Relaxed structures from a DFT study of interstitial Ti at the 90° Shockley partial in Ge (Fd-3m)

They can include metastable forms and reference structures, such as a clean host or a free molecule. Learned potentials proposed many of the starting structures, and made any amorphous part.

The defect in the dipole's cell (Ge576Ti, net moment 2 μB), relaxed in r2SCAN:
577
Lattice="19.6782 -19.7375 0.0104 21.9969 19.7375 -0.0297 0 0 16.0607" pbc="T T T"
Ge 20.516 -16.856 0.022
Ge 22.795 -16.017 0.017
Ge 15.744 -13.561 0.022
Ge 22.7 -13.56 0.013
Ge 18.063 -12.733 0.019
Ge 24.978 -12.693 0.009
Ge 11.009 -10.289 0.021
Ge 18.026 -10.267 0.014
Ge 24.95 -10.251 0.006
Ge 20.348 -9.448 0.011
Ge 20.375 -6.986 0.011
Ge 27.268 -6.996 -0.002
Ge 15.731 -6.156 0.004
Ge 22.699 -6.164 0.007
Ge 29.575 -6.196 0.021
Ge 8.609 -6.137 0.008
Ge 29.608 -3.751 0.031
Ge 36.325 -3.801 -0.014
Ge 15.831 -3.686 0.003
Ge 22.801 -3.703 0.008
Ge 3.827 -2.877 0.017
Ge 18.203 -2.878 0.004
Ge 25.133 -2.881 -0.001
Ge 18.518 -0.426 0.009
Ge 1.13 0.414 0.034
Ge 20.851 0.417 -0.009
Ge 7.675 2.918 -0.006
Ge 21.144 2.869 -0.001
Ge 14.357 3.02 0.014
Ge 30.602 3.588 0.05
Ge 23.489 3.701 0
Ge 37.855 3.712 0.001
Ge 16.659 3.765 0.001
Ge 30.644 6.086 0.016
Ge 16.721 6.201 0.004
Ge 23.607 6.162 -0.005
Ge 32.985 6.943 0.001
Ge 19.026 7.006 -0.004
Ge 25.948 6.976 -0.002
Ge 25.979 9.445 -0.007
Ge 12.159 9.456 -0.013
Ge 19.047 9.453 -0.001
Ge 14.459 10.252 0.024
Ge 21.349 10.281 -0.01
Ge 28.312 10.26 0.003
Ge 21.314 12.738 -0.011
Ge 28.289 12.74 -0.012
Ge 16.721 13.502 -0.014
Ge 23.618 13.564 -0.015
Ge 23.522 16.024 -0.015
Ge 18.899 16.826 -0.013
Ge 3.496 -0.414 0.081
Ge 7.95 0.451 0.069
Ge 35.57 2.788 0.077
Ge 14.433 12.683 0.06
Ge 31.92 -2.993 0.159
Ge 13.925 0.643 0.272
Ge 32.481 -0.654 0.697
Ge 11.605 0.651 1.3
Ge 34.791 -0.641 1.734
Ge 11.043 3.002 1.838
Ge 12.197 -6.078 1.943
Ge 12.233 -3.573 1.871
Ge 24.332 0.405 1.941
Ge 8.719 7.067 1.937
Ge 17.059 -16.858 2.033
Ge 19.351 -16.014 2.029
Ge 19.241 -13.557 2.023
Ge 26.128 -13.526 2
Ge 14.508 -12.788 2.024
Ge 21.542 -12.731 2.018
Ge 14.506 -10.292 2.012
Ge 21.506 -10.274 2.015
Ge 28.378 -10.25 1.984
Ge 16.844 -9.459 2.023
Ge 30.691 -9.497 2.003
Ge 9.835 -9.43 2.026
Ge 23.808 -9.44 2.016
Ge 30.682 -7.079 2.012
Ge 16.876 -6.98 2.023
Ge 23.833 -6.99 2.014
Ge 9.843 -6.921 2.009
Ge 19.221 -6.168 2.02
Ge 26.142 -6.173 2.007
Ge 5.032 -3.688 2.029
Ge 19.325 -3.701 2.022
Ge 26.232 -3.721 2.009
Ge 35.22 -3.029 2.015
Ge 21.673 -2.876 2.012
Ge 28.543 -2.919 2.047
Ge 7.352 -2.824 2.041
Ge 14.676 -2.813 1.989
Ge 28.799 -0.459 1.967
Ge 21.962 -0.421 1.991
Ge 17.49 0.425 2.038
Ge 39.372 0.415 1.995
Ge 4.271 2.887 2.016
Ge 17.716 2.881 2.013
Ge 24.648 2.858 1.992
Ge 34.157 3.538 2.018
Ge 27.041 3.645 1.991
Ge 20.036 3.706 2.009
Ge 6.514 3.77 1.981
Ge 13.272 3.898 1.995
Ge 27.124 6.126 1.994
Ge 34.165 6.06 1.995
Ge 20.145 6.162 2.004
Ge 13.3 6.303 2.009
Ge 29.483 6.925 2.037
Ge 15.609 7.034 2.013
Ge 22.465 6.995 2.002
Ge 29.505 9.43 2.008
Ge 15.611 9.46 2.026
Ge 22.498 9.456 2
Ge 17.904 10.278 2.007
Ge 24.818 10.281 1.999
Ge 17.866 12.721 2.007
Ge 24.794 12.747 1.996
Ge 20.152 13.552 2
Ge 27.114 13.58 1.997
Ge 20.053 16.002 1.995
Ge 22.33 16.845 1.992
Ge 22.02 19.307 2.005
Ge 32.97 -6.287 2.106
Ge 15.178 -0.384 2.083
Ge 4.671 0.436 2.087
Ge 31.7 2.752 2.114
Ge 32.954 -3.864 2.168
Ge 7.085 -0.353 2.194
Ge 31.09 0.347 2.423
Ge 11.743 -0.355 3.603
Ge 35.759 0.347 3.834
Ge 11.128 -2.761 3.907
Ge 38.174 -0.442 3.942
Ge 27.657 0.377 3.943
Ge 9.89 3.855 3.86
Ge 9.875 6.277 3.921
Ge 20.522 -16.851 4.034
Ge 22.799 -16.009 4.033
Ge 15.732 -13.582 4.024
Ge 22.696 -13.559 4.025
Ge 18.052 -12.748 4.027
Ge 24.982 -12.727 4.018
Ge 11.006 -10.296 4.025
Ge 18.024 -10.281 4.024
Ge 24.941 -10.285 4.018
Ge 20.346 -9.459 4.022
Ge 27.233 -9.467 4
Ge 13.334 -9.424 4.01
Ge 20.376 -6.998 4.021
Ge 27.234 -7.04 4.012
Ge 13.352 -6.92 3.983
Ge 29.543 -6.309 4.016
Ge 22.695 -6.167 4.02
Ge 8.679 -6.051 4.026
Ge 15.713 -6.127 4.028
Ge 29.569 -3.904 4.031
Ge 36.334 -3.778 4.047
Ge 22.797 -3.711 4.015
Ge 15.787 -3.646 4.034
Ge 8.669 -3.53 4.018
Ge 3.799 -2.886 4.027
Ge 18.181 -2.863 4.031
Ge 25.119 -2.888 4.011
Ge 3.478 -0.423 4.035
Ge 25.344 -0.432 3.986
Ge 1.152 0.424 4.013
Ge 20.869 0.415 4.034
Ge 28.155 2.808 4.031
Ge 35.492 2.821 3.983
Ge 14.294 2.909 3.978
Ge 21.159 2.869 4.011
Ge 7.625 3.017 4.014
Ge 16.605 3.713 4.016
Ge 23.506 3.698 4
Ge 37.813 3.687 3.994
Ge 16.699 6.165 4.018
Ge 23.619 6.165 4.003
Ge 32.994 6.933 4.009
Ge 19.008 6.984 4.01
Ge 25.964 6.98 3.999
Ge 12.162 7.071 4.014
Ge 19.036 9.434 4.009
Ge 12.153 9.489 4.023
Ge 26 9.46 3.999
Ge 14.466 10.242 4.042
Ge 21.338 10.269 4.009
Ge 28.337 10.297 4.007
Ge 21.306 12.726 4.007
Ge 28.337 12.793 3.998
Ge 16.718 13.518 4.026
Ge 23.607 13.554 4.002
Ge 23.503 16.011 3.998
Ge 18.899 16.843 4.001
Ge 18.498 -0.411 4.085
Ge 14.035 0.449 4.06
Ge 30.597 3.575 4.148
Ge 30.644 6.079 4.072
Ge 14.448 12.663 4.079
Ge 31.798 -3.007 4.189
Ge 8.051 0.629 4.298
Ge 31.234 -0.655 4.728
Ge 10.361 0.641 5.338
Ge 28.912 -0.649 5.753
Ge 39.352 0.408 5.946
Ge 10.924 2.982 5.868
Ge 17.03 -16.864 6.032
Ge 19.332 -16.026 6.039
Ge 19.231 -13.566 6.036
Ge 26.126 -13.511 6.04
Ge 14.556 -12.736 6.029
Ge 21.534 -12.741 6.035
Ge 14.53 -10.258 6.013
Ge 21.496 -10.284 6.032
Ge 28.385 -10.26 6.002
Ge 23.798 -9.458 6.025
Ge 30.685 -9.464 6.038
Ge 9.834 -9.435 6.03
Ge 16.863 -9.444 6.028
Ge 16.891 -6.974 6.023
Ge 23.816 -7.011 6.027
Ge 30.678 -7.044 6.048
Ge 9.843 -6.93 6.028
Ge 19.233 -6.166 6.027
Ge 26.121 -6.207 6.02
Ge 12.191 -6.084 6.006
Ge 26.178 -3.771 6.023
Ge 5.016 -3.707 6.022
Ge 19.34 -3.705 6.025
Ge 12.22 -3.583 5.98
Ge 28.481 -3.027 6.011
Ge 21.686 -2.876 6.025
Ge 35.167 -2.929 6.032
Ge 7.316 -2.82 6.015
Ge 34.884 -0.462 5.955
Ge 21.98 -0.424 6.034
Ge 24.313 0.419 6.014
Ge 4.276 2.899 6.029
Ge 17.702 2.873 6.025
Ge 24.627 2.871 6.016
Ge 13.233 3.743 5.996
Ge 20.032 3.698 6.015
Ge 26.997 3.684 6.013
Ge 34.297 3.672 6.013
Ge 6.525 3.793 6.042
Ge 34.233 6.149 6.01
Ge 13.268 6.188 6.005
Ge 20.142 6.159 6.016
Ge 27.11 6.153 6.016
Ge 8.734 7.046 5.956
Ge 15.575 6.989 6.027
Ge 22.465 6.984 6.011
Ge 29.464 6.966 6.043
Ge 15.594 9.428 6.045
Ge 22.497 9.446 6.012
Ge 29.497 9.454 6.021
Ge 17.895 10.245 6.019
Ge 24.818 10.267 6.007
Ge 17.869 12.687 6.017
Ge 24.789 12.734 6.005
Ge 20.148 13.553 6.012
Ge 27.105 13.565 6.003
Ge 20.058 16.011 6.01
Ge 22.338 16.85 6.007
Ge 22.04 19.317 5.983
Ge 32.976 -6.27 6.092
Ge 32.949 -3.849 6.149
Ge 14.631 -2.812 6.066
Ge 6.805 -0.383 6.127
Ge 4.502 0.432 6.067
Ge 17.318 0.43 6.094
Ge 31.979 2.794 6.139
Ge 14.893 -0.345 6.199
Ge 32.608 0.385 6.446
Ge 10.228 -0.387 7.615
Ge 10.85 -2.799 7.912
Ge 27.939 0.335 7.855
Ge 36.04 0.354 7.93
Ge 9.891 3.842 7.909
Ge 20.514 -16.856 8.047
Ge 22.793 -16.017 8.044
Ge 15.747 -13.553 8.042
Ge 22.699 -13.56 8.042
Ge 18.065 -12.73 8.046
Ge 24.977 -12.693 8.039
Ge 11.011 -10.286 8.036
Ge 18.028 -10.263 8.041
Ge 24.948 -10.252 8.036
Ge 13.348 -9.444 8.022
Ge 20.349 -9.447 8.04
Ge 27.25 -9.436 8.01
Ge 13.378 -6.957 7.997
Ge 20.376 -6.985 8.04
Ge 27.266 -6.997 8.028
Ge 15.733 -6.153 8.033
Ge 22.699 -6.164 8.037
Ge 8.61 -6.137 8.032
Ge 36.322 -3.798 8.014
Ge 8.527 -3.661 8.024
Ge 15.833 -3.685 8.032
Ge 22.801 -3.703 8.037
Ge 3.828 -2.877 8.047
Ge 18.205 -2.877 8.033
Ge 25.133 -2.882 8.028
Ge 18.52 -0.425 8.038
Ge 25.513 -0.437 7.959
Ge 38.349 -0.443 7.99
Ge 20.853 0.418 8.019
Ge 28.195 2.804 7.975
Ge 35.574 2.799 7.968
Ge 7.675 2.918 8.025
Ge 21.145 2.869 8.027
Ge 14.357 3.02 8.044
Ge 23.49 3.701 8.022
Ge 37.858 3.72 8.032
Ge 16.66 3.765 8.031
Ge 30.649 6.089 8.034
Ge 16.721 6.201 8.035
Ge 23.606 6.162 8.024
Ge 9.867 6.263 7.965
Ge 32.993 6.947 8.01
Ge 12.165 7.037 8.008
Ge 19.026 7.005 8.026
Ge 25.947 6.977 8.022
Ge 25.979 9.446 8.02
Ge 12.159 9.457 8.017
Ge 19.047 9.453 8.029
Ge 21.35 10.281 8.02
Ge 28.31 10.268 8.027
Ge 21.315 12.737 8.019
Ge 28.288 12.745 8.017
Ge 16.719 13.505 8.016
Ge 23.619 13.564 8.015
Ge 23.523 16.024 8.015
Ge 18.896 16.828 8.016
Ge 29.573 -6.198 8.05
Ge 29.605 -3.754 8.06
Ge 3.497 -0.414 8.111
Ge 1.131 0.414 8.062
Ge 7.95 0.451 8.099
Ge 30.598 3.59 8.063
Ge 14.459 10.253 8.053
Ge 14.432 12.685 8.09
Ge 31.914 -2.99 8.19
Ge 13.925 0.642 8.302
Ge 32.462 -0.644 8.723
Ge 11.605 0.65 9.331
Ge 34.774 -0.635 9.758
Ge 12.234 -3.571 9.901
Ge 11.043 3.002 9.869
Ge 26.127 -13.526 10.03
Ge 21.543 -12.731 10.048
Ge 14.521 -10.271 10.035
Ge 21.505 -10.275 10.044
Ge 28.377 -10.25 10.014
Ge 30.69 -9.496 10.034
Ge 9.828 -9.422 10.034
Ge 23.807 -9.442 10.046
Ge 30.681 -7.078 10.043
Ge 23.83 -6.993 10.044
Ge 9.843 -6.913 10.036
Ge 26.139 -6.178 10.037
Ge 12.199 -6.075 9.971
Ge 26.225 -3.728 10.039
Ge 35.216 -3.023 10.041
Ge 21.676 -2.873 10.042
Ge 14.678 -2.812 10.018
Ge 28.783 -0.477 9.994
Ge 21.963 -0.419 10.02
Ge 24.335 0.403 9.968
Ge 39.373 0.415 10.021
Ge 4.269 2.887 10.045
Ge 17.717 2.881 10.043
Ge 24.642 2.857 10.018
Ge 34.248 3.509 9.954
Ge 20.038 3.705 10.038
Ge 27.032 3.652 9.995
Ge 6.513 3.769 10.01
Ge 13.272 3.898 10.025
Ge 27.122 6.132 10.02
Ge 34.219 6.106 9.987
Ge 20.145 6.162 10.034
Ge 13.299 6.303 10.04
Ge 29.482 6.934 10.042
Ge 15.609 7.034 10.043
Ge 22.465 6.994 10.031
Ge 8.718 7.067 9.968
Ge 29.499 9.437 10.033
Ge 22.498 9.456 10.03
Ge 17.903 10.279 10.037
Ge 24.819 10.281 10.027
Ge 17.865 12.722 10.036
Ge 24.794 12.747 10.026
Ge 20.152 13.552 10.029
Ge 27.114 13.582 10.027
Ge 20.053 16.002 10.023
Ge 22.331 16.845 10.021
Ge 22.021 19.307 10.033
Ge 17.066 -16.858 10.056
Ge 19.356 -16.013 10.057
Ge 19.242 -13.557 10.05
Ge 14.546 -12.759 10.056
Ge 16.857 -9.445 10.052
Ge 16.883 -6.969 10.052
Ge 32.968 -6.286 10.136
Ge 19.226 -6.162 10.05
Ge 5.032 -3.687 10.06
Ge 19.328 -3.697 10.052
Ge 28.535 -2.932 10.077
Ge 7.353 -2.824 10.07
Ge 15.179 -0.383 10.113
Ge 4.671 0.436 10.117
Ge 17.492 0.425 10.068
Ge 31.685 2.696 10.095
Ge 15.611 9.461 10.056
Ge 32.952 -3.864 10.196
Ge 7.085 -0.354 10.224
Ge 31.064 0.325 10.471
Ge 11.743 -0.355 11.634
Ge 11.129 -2.762 11.937
Ge 35.762 0.335 11.854
Ge 9.889 3.855 11.89
Ge 24.982 -12.728 12.049
Ge 24.941 -10.285 12.048
Ge 27.233 -9.468 12.03
Ge 13.357 -9.413 12.04
Ge 27.233 -7.041 12.043
Ge 13.355 -6.909 12.014
Ge 29.543 -6.31 12.048
Ge 22.793 -3.715 12.046
Ge 8.669 -3.53 12.049
Ge 25.114 -2.897 12.042
Ge 25.329 -0.442 12.019
Ge 38.181 -0.443 11.97
Ge 27.644 0.347 11.975
Ge 1.152 0.424 12.042
Ge 35.559 2.803 12.019
Ge 14.294 2.909 12.009
Ge 21.16 2.87 12.042
Ge 7.624 3.017 12.044
Ge 16.605 3.713 12.046
Ge 23.508 3.698 12.031
Ge 37.851 3.698 12.028
Ti 33.032 4.373 12.044
Ge 16.699 6.165 12.048
Ge 23.619 6.165 12.033
Ge 9.874 6.277 11.951
Ge 19.008 6.984 12.04
Ge 25.963 6.981 12.028
Ge 33.011 7.017 12.03
Ge 12.161 7.071 12.044
Ge 19.036 9.435 12.039
Ge 25.999 9.461 12.029
Ge 21.339 10.269 12.039
Ge 28.336 10.297 12.037
Ge 21.306 12.726 12.036
Ge 28.336 12.794 12.029
Ge 23.608 13.553 12.032
Ge 23.503 16.01 12.028
Ge 18.901 16.842 12.029
Ge 20.524 -16.851 12.065
Ge 22.8 -16.009 12.064
Ge 15.747 -13.575 12.055
Ge 22.695 -13.559 12.056
Ge 18.065 -12.744 12.059
Ge 18.028 -10.277 12.055
Ge 11.007 -10.223 12.056
Ge 20.349 -9.458 12.053
Ge 20.376 -6.998 12.052
Ge 22.695 -6.17 12.051
Ge 8.679 -6.051 12.057
Ge 15.719 -6.123 12.059
Ge 29.569 -3.906 12.063
Ge 36.334 -3.776 12.073
Ge 15.79 -3.642 12.065
Ge 3.799 -2.886 12.058
Ge 18.184 -2.861 12.062
Ge 3.478 -0.423 12.065
Ge 18.5 -0.409 12.116
Ge 14.035 0.448 12.091
Ge 20.871 0.415 12.064
Ge 28.074 2.786 12.057
Ge 30.613 6.085 12.082
Ge 12.153 9.489 12.053
Ge 14.466 10.242 12.072
Ge 14.448 12.663 12.108
Ge 16.718 13.519 12.054
Ge 31.801 -3.012 12.22
Ge 30.508 3.517 12.165
Ge 8.05 0.628 12.329
Ge 31.232 -0.663 12.772
Ge 10.361 0.641 13.369
Ge 28.911 -0.648 13.795
Ge 10.923 2.981 13.898
Ge 28.385 -10.26 14.033
Ge 12.193 -6.084 14.04
Ge 12.22 -3.582 14.011
Ge 28.482 -3.027 14.044
Ge 7.316 -2.821 14.046
Ge 34.901 -0.465 13.984
Ge 24.309 0.417 14.049
Ge 39.355 0.406 13.977
Ge 13.233 3.743 14.026
Ge 20.034 3.698 14.047
Ge 13.268 6.188 14.035
Ge 20.142 6.159 14.047
Ge 27.107 6.156 14.047
Ge 8.734 7.046 13.987
Ge 22.466 6.984 14.043
Ge 22.498 9.446 14.043
Ge 17.895 10.246 14.049
Ge 24.819 10.266 14.04
Ge 17.869 12.688 14.046
Ge 24.789 12.733 14.036
Ge 20.148 13.552 14.042
Ge 27.106 13.563 14.036
Ge 20.059 16.01 14.04
Ge 22.339 16.849 14.037
Ge 22.042 19.316 14.013
Ge 17.042 -16.867 14.071
Ge 19.34 -16.027 14.074
Ge 19.234 -13.567 14.071
Ge 26.125 -13.511 14.071
Ge 14.576 -12.738 14.06
Ge 21.536 -12.74 14.067
Ge 14.532 -10.258 14.05
Ge 21.496 -10.284 14.064
Ge 23.799 -9.458 14.056
Ge 30.685 -9.464 14.069
Ge 9.825 -9.43 14.083
Ge 16.867 -9.444 14.061
Ge 16.891 -6.974 14.055
Ge 23.816 -7.011 14.059
Ge 30.678 -7.044 14.079
Ge 9.842 -6.924 14.063
Ge 32.978 -6.273 14.123
Ge 19.233 -6.167 14.058
Ge 26.121 -6.207 14.052
Ge 26.178 -3.772 14.055
Ge 5.015 -3.708 14.054
Ge 19.339 -3.706 14.056
Ge 21.685 -2.877 14.057
Ge 35.174 -2.932 14.063
Ge 14.632 -2.812 14.098
Ge 21.977 -0.426 14.066
Ge 4.501 0.432 14.098
Ge 17.319 0.43 14.125
Ge 4.275 2.899 14.06
Ge 17.703 2.874 14.056
Ge 24.619 2.869 14.053
Ge 34.378 3.625 14.138
Ge 26.988 3.688 14.066
Ge 6.524 3.792 14.073
Ge 34.25 6.162 14.078
Ge 15.574 6.989 14.057
Ge 29.465 6.955 14.083
Ge 15.594 9.428 14.075
Ge 29.493 9.447 14.05
Ge 32.955 -3.852 14.179
Ge 6.804 -0.384 14.157
Ge 14.894 -0.344 14.23
Ge 31.957 2.752 14.197
Ge 32.628 0.367 14.483
Ge 10.228 -0.387 15.646
Ge 10.85 -2.799 15.944
Ge 27.935 0.338 15.892
Ge 9.891 3.842 15.939
Ge 27.251 -9.435 16.041
Ge 13.377 -6.961 16.031
Ge 25.511 -0.436 15.994
Ge 38.356 -0.445 16.022
Ge 36.05 0.351 15.963
Ge 28.195 2.806 16.023
Ge 9.867 6.263 15.995
Ge 12.165 7.036 16.038
Ge 13.346 -9.449 16.058
Ge 8.526 -3.661 16.056
